ωB97M-V//ωB97X-D3(BJ) predicts that the gas-phase dissociation SnMe3(NCO) → SnMe2(NCO) + CH3 (remark: not checked against measurements) has a bond strength (BDE, 0 K) of 2.96 eV.
scalar-relativistic r2SCAN gives a free pair of neutral lithium and sodium atoms (collision: head-on, energy: CM frame, electronic state: lowest found) (remark: not checked against measurements) a distance of closest approach at 1 eV of 1.784 angstrom, a distance of closest approach at 3 eV of 1.421 angstrom, a distance of closest approach at 10 eV of 1.047 angstrom, a distance of closest approach at 30 eV of 0.795 angstrom, a distance of closest approach at 100 eV of 0.552 angstrom and a distance of closest approach at 300 eV of 0.332 angstrom.